First-principles data

crystal & system & theory & remark & isotropic ²⁷Al HFCC [MHz] & b(²⁷Al) = (A$_{∥}$ − A$_{iso}$)/2 [MHz] \\
\hline
theta-Al$_{2}$O$_{3}$ & defect pair of a vacant oxygen site and a vacant aluminum site, charge -2, spin 1/2, on the Al site with 4 O at a mean 1.77 Å and the O site with 3 Al at a mean 1.83 Å, about Cs symmetry, nucleus: Al with 6 O at 1.81 to 2.08 Å, part of the defect, 7.49 Å from the atom with the most spin & DD-PBE0 on HSE06 geometries & the isotropic part lacks core polarization & 0.28 & 0.05 \\